Y₂O₃(111) (bixbyite, hydroxylated, bridging OH: 3.1 nm⁻²), surface Y atom (bonded to 6 O, and to O of the adsorbate; 1.5 Å below the adsorbate-free surface's top heavy atom) beside reacted acetic acid (split into C2H3O2 (on Y) and H (on O)), coverage 0.52 × 10¹⁴ cm⁻² / HSE06 ΔSCF on r2SCAN+rVV10 geometries (remark: its lab check passed, but had no case like this; its calibration, in a metal, may not carry over; other products may be lower; less sure for a transition metal in a compound) / Y 3d5/2 binding energy (referenced to the vacuum level of the adsorbate-free surface, calibrated to one measured line): 160.53 eV
amorphous In-Ga-Zn oxide (In:Ga:Zn = 5:1:6), Zn atom (bonded to 4 O; 3.75 Å from the defect) at an O vacancy (charge +2; the missing O was bonded to 4 Zn; nearest metals Zn at 2.5 Å, Zn at 2.6 Å, Zn at 2.6 Å, Zn at 2.9 Å and Zn at 3.0 Å) / r2SCAN meta-GGA (remark: such values missed their lab check; a learned potential made the glass) / ⁶⁷Zn C_Q: 23.3 MHz / asymmetry η_Q of the quadrupole coupling tensor: 0.17